DFT results

Task: estimate the HSE06 on r²SCAN geometries result for an O atom (bonded to 1 Ga and 2 Zn at 1.84 to 1.91 Å) (the lower in coupling of 2 such) in low-density a-InGaZnO4 (ρ = 5.53 g/cm³) (pristine structure from quench run 3) (remark: such values missed their lab check; a learned potential made the glass).
Answer: quadrupole coupling C_Q of ¹⁷O 4.92 MHz